Formula	Symmetry	Method	Hole effective mass (harmonic mean over directions) [m₀]
rhombohedral Ge1 Mg2 O6 Si1	R3, rhombohedral	PBE+D3(BJ)	2.259